Simulation summary

r2SCAN meta-GGA gives the Mössbauer signal from 193Ir nuclei in tetragonal CaLaIr4Si4 [No. 123] an Ir quadrupole splitting of 0.21 mm/s.
r2SCAN meta-GGA gives the 197Au Mössbauer spectrum of Sc3Pd2Au2 [C2/m] an Au quadrupole splitting of -1.11 mm/s, an electric field gradient V_zz at Au of -9.67 ×10²¹ V/m² and an asymmetry parameter of the electric field gradient at Au of 0.70.